Crystal, Symmetry, Case, Theory, Remark, Result
aqueous Si-N bond scission in Si(NHSiH3)3-NH2 (a cluster representing silicon nitride) by H3PO4 in the presence of H3O⁺, -, "3 further explicit waters, etchant at 1 mol/L, its parts already together, associative path", ωB97M-V/C-PCM//B3LYP-D4, this method missed its lab check; the change with temperature is unreliable; ωB97M-V's Si-N barriers are far below those from measured etch rates, lg(k/s⁻¹) per bond from Eyring theory at 80 °C and c(preassociated etchant) = 1 mol/L 11.5; lg(k/s⁻¹) per bond from Eyring theory at 160 °C and c(preassociated etchant) = 1 mol/L 9.9
amorphous InGaZnO_x (In/Ga/Zn molar ratio 10/1/1), -, "O atom (neighbours In at 2.02 Å (which has 5 O), In at 2.04 Å (5 O), In at 2.15 Å (4 O); 3.19 Å from the defect) at an O vacancy (charge 0; the missing O was bonded to 2 In and 1 Ga; nearest metals In at 1.7 Å, In at 1.8 Å, Ga at 2.2 Å, In at 3.6 Å and Zn at 3.8 Å)", r²SCAN, not checked against measurements; a learned potential made the glass; it may ionize in a larger cell; with the core hole its sign may differ, "initial-state O 1s core-level shift (CLS) from the mean O binding energy in the defect-free film -0.46 eV; O 1s binding energy shift without final-state effects, relative to the same atom in the absence of the defect -0.77 eV"
formation of IrH(Me-amd)(SiH3)(CO)2 from Ir(Me-amd)(CO)2 and SiH4 by gas-phase oxidative addition, -, "Me-amd: N,N'-dimethylacetamidinate", PBE0-D3(BJ)//ωB97X-D3(BJ), the same calculation in ωB97M-V missed its lab check on transition metals' reaction enthalpies, enthalpy of reaction at 298 K -57.7 kJ mol⁻¹
Si, #227, "ordered alloy formed by replacing 1 out of every 16 Si atoms with Ge, neutral Si15Ge cell of symmetry F-43m, in tension along [111], other stresses relaxed", r²SCAN, -, "σ_true (tension, ε = 15%) 20.2 GPa; σ_true (tension, ε = 17.5%) 20.9 GPa; σ_true (tension, ε = 20%) 20.9 GPa; σ_true (tension, ε = 22.5%) 20.0 GPa"
"Si-H/NH-terminated β-Si3N4(0001) (6.0 and 6.0 nm⁻², respectively)", -, "(dimethylamino)trimethylsilane adsorbed, 1.50 nm² cell, gas at 10 Pa", transition-state theory on ωB97M-V//r²SCAN+rVV10, not checked against measurements, "base-10 logarithm of the equilibrium fractional coverage of the intact adsorbate at 250 °C, without reactions -7.9"
NbRh, Pmma, "r2SCAN structure, axes b < c < a", LAK, -, ballistic conductance per unit area across the (111) plane 1.02 ×10¹⁵ S/m²
"aqueous conversion of [La(H3SiO4)(H2O)7]²⁺ (square antiprismatic, singlet, ligand bound by 1 O, protonated at O ×3) to [La(H3SiO4)(H2O)8]²⁺ (capped square antiprismatic, singlet, ligand bound by 1 O, protonated at O ×3)", -, "balanced by liquid water; ligand, in any protonation state: silicate", r²SCAN-D4/SMD//B3LYP-D4 with no outer waters, not checked against measurements, standard Gibbs free energy change at 25 °C 6.1 kJ mol⁻¹
Al2O3, #167, "corundum-type structure, in shear on (01-12) along [01-1-1], other stresses relaxed", RPBE, the same calculation in r2SCAN missed its lab check, theoretical strength in shear τth (first local maximum of the Cauchy stress) 32.1 GPa
formation of Pt(SiCl3)Cl(CO)2 from PtCl2(CO)2 and SiCl2 via gas-phase insertion, -, -, collision theory for hard spheres 5 Å across, "not checked against measurements; no saddle was found, and the real rate may be far lower; may be far slower at low pressure", log10 of an upper bound on the high-pressure-limit rate coefficient in cm³ molecule⁻¹ s⁻¹ at 100 °C -9.6; log10 of an upper bound on the high-pressure-limit rate coefficient in cm³ molecule⁻¹ s⁻¹ at 200 °C -9.5; log10 of an upper bound on the high-pressure-limit rate coefficient in cm³ molecule⁻¹ s⁻¹ at 300 °C -9.5; log10 of an upper bound on the high-pressure-limit rate coefficient in cm³ molecule⁻¹ s⁻¹ at 400 °C -9.5
HCOOH adsorbed at the hydroxylated (111) facet of bixbyite-structured Y2O3 bearing 3.1 bridging OH groups per nm², -, "coverage 0.52 per nm², intact", RPBE-D3//r²SCAN+rVV10, "not checked against measurements; at best metastable, as a reacted form is lower in r2SCAN+rVV10", "E_slab+ads − E_slab − E_ads,free -0.91 eV"
aqueous cleavage of the Si-Si bond of SiF-Si under the dimer of a nine-atom cage cut from Si(100) and capped with H (a cluster model of silicon) by F⁻, -, "3 further explicit waters, etchant at 1 mol/L, associative path", ωB97M-V/SMD//B3LYP-D4, this method missed its lab check, relative electronic energy of the product complex (separated reactants set to zero) -158.0 kJ mol⁻¹
rock-salt MgO, -, "Er incorporated on the Mg sublattice, charge +1, no free-carrier scattering, 1e20 defects/cm³, 300 K, relaxation-time approximation", r²SCAN + T-matrix and Boltzmann transport, this method missed its lab check on dopants that give free carriers; the defect's scattering is probably a little low, vibrational frequency below which modes carry 50% of the phonon heat flux 6.8 THz; phonon MFP Λ at κ_cum/κL = 50% 21 nm
"CH3CCHCCH2* dissociation into CH2CCHCCH2* + H* on ScSi(010) (Sc/Si termination, c < a < b setting)", -, -, rev-vdW-DF2, -, "carbon-hydrogen distance in the activated complex (bond being broken) 1.82 Å; transition-state imaginary-mode wavenumber with immobile slab atoms, sign dropped 790 cm⁻¹; net Bader charge of the adsorbate at the transition state -2.50 e; ZPVE correction to the forward barrier height -0.15 eV"
single layer of 2H-MoSe2 in vacuum with two adjacent selenium atoms missing from the same plane, -, -, r²SCAN+rVV10, such values missed their lab check, (0/-) CTL above the VBM 1.19 eV; (0/-) CTL below the CBM 0.38 eV; ε(0/-1) − E_vac -4.39 eV; (-/2-) CTL above the VBM 2.05 eV; (-/2-) CTL below the CBM -0.48 eV; ε(-1/-2) − E_vac -3.53 eV
H2O2 adsorbed on a clean amorphous InGaZnO4 surface, -, "coverage 0.86 per nm², reacted: split into O2H (on Zn) and H (on O), 1 O-H bond opened", rev-vdW-DF2//r²SCAN+rVV10, "not checked against measurements; one small patch, and a learned potential made the glass; other products may be lower", reactive adsorption energy E_ads vs. gas-phase adsorbate (more negative = stronger binding) -1.48 eV
ferroelectric Pca21-phase HfO2 with uncompensated V_O (1.56% of O sites), -, "(111) film at 0% biaxial strain, Hf32O63 cell", r²SCAN+rVV10, not checked against measurements, "mean static k value at fixed strain 21.0; κ along the surface normal of the film (static, fixed strain) 21.1; ⟨ε∞⟩ 4.90; ε11^S (static, a = long axis) 18.8; static relative permittivity εr along the b axis at constant strain 22.8; static dielectric constant along the polar c axis at fixed strain 21.4"
amorphous InGaZnO_x (In/Ga/Zn molar ratio 1/3/2), -, "Ga atom (bonded to 4 O; 3.49 Å from the defect) at an O vacancy holding one H (charge -1; as H on metal; the missing O was bonded to 1 In and 2 Ga; nearest metals Ga at 1.5 Å, Ga at 1.7 Å, In at 2.7 Å, Zn at 3.1 Å and In at 3.5 Å)", r²SCAN, "such values missed their lab check; a learned potential made the glass; metals trap two of the electrons, and in HSE06 such forms are almost never as stable as charge +1", C_Q(⁷¹Ga) -13.9 MHz; quadrupolar asymmetry 0.61
bare Ru(0001) surface, -, "I atom (bonded to Hf, and to 2 Ru of the surface; one of 2 alike) of intact adsorbed HfI4, coverage 0.99 per nm²", r²SCAN on r²SCAN+rVV10 geometries, "partly dissociated, with a bond stretched by over 18%", "ground-state Bader charge of I -0.38 e; Q_Bader of I (final state, incl. core-hole charge) -0.04 e; gain in QTAIM electron population of the adsorbate due to the core hole (exaggerates the charge transfer) 0.79"
TiBr4 adsorbate on the silicon-terminated (111) face of C54-structured TiSi2 already covered by 8.8 additional silicon atoms per square nanometer, -, 1.36 nm² cell, rev-vdW-DF2, -, minimum adsorbate–surface Ti–Si distance 2.83 Å; longest Ti-Br bond length in the adsorbate 2.40 Å
aqueous equilibrium [NbO(OH)4(H2O)]⁻ + C4H6O6 ⇌ [NbO(C4H4O6)(OH)2]⁻ + 3 H2O, -, "ligand, in any protonation state: L-tartrate", PBE0-D3(BJ)/SMD//B3LYP-D4 with no outer waters, "not checked against measurements, and ωB97M-V/SMD's mean absolute error on binding constants is 8.1 log units", decimal logarithm of the equilibrium constant K at 25 °C 14.0
3C-SiC, #216, "Ba incorporated on the Si sublattice, charge +2, 4 unpaired electrons, no free-carrier scattering, 1e20 defects/cm³, 300 K, relaxation-time approximation", PBEsol (partly with r²SCAN force constants) + T-matrix and Boltzmann transport, the same calculation in r2SCAN missed its lab check on dopants that give free carriers; the defect's scattering is probably a little low; leaves out scattering by the defect's spin or reorientation; may not be converged in the phonon mesh, vibrational frequency below which modes carry 50% of the phonon heat flux 5.3 THz; phonon MFP Λ at κ_cum/κL = 50% 130 nm
amorphous HfO2 surface with an OH density of 6.7 nm⁻², -, "reaction O-H* + HfCp2Cl2 → O-Hf(C5H5)2Cl* + HCl (HfCp2Cl2 = dichlorobis(cyclopentadienyl)hafnium) at a full inhibitor layer of acetic acid (bound by AcOH + OH* → C2H3O2* + H2O; 6.7 per nm²), less one molecule per cell,, 1.19 nm² cell, gas at 10 Pa", transition-state theory on rev-vdW-DF2//r²SCAN+rVV10, "not checked against measurements; a lower path may exist; a surface atom is drawn up, over an unknown barrier; an unconfirmed saddle; one patch of a glass that a learned potential made; with estimated vibrations", base-10 logarithm of the unimolecular rate constant from the adsorbed state in s⁻¹ at 250 °C -5.7
H-elimination step cyclo[CH(O)CHCH2CHCHCH]* → cyclo[CCH(O)CHCHCHCH2]* + H* on an Rh(211) slab, -, -, rev-vdW-DF2, this method missed its lab check, activation energy from the adsorbed reactant 0.44 eV
bare W(110), -, "C atom (in C2H4O; bonded to O and C, and to 3 W of the surface) of reacted acetic acid (split into C2H4O (on W) and O (on W)), coverage 0.88 per nm²", PBEsol ΔSCF on r²SCAN+rVV10 geometries, "its lab check passed, but had no case like this; other products may be lower", C 1s core-electron binding energy (CEBE) from EF on a scale anchored to one measured line 285.00 eV